First-principles data

| Compound | Space group | Functional | Density of states within about 0.4 eV of the Fermi level [states/eV per atom] |
|---|---|---|---|
| Sr2MgIr4Ge3 | P-4m2 | DFT (LDA) | 0.379 |